Computed values

LiCaOCl (P6_3mc) by r2SCAN meta-GGA → formation energy -2.58 eV/atom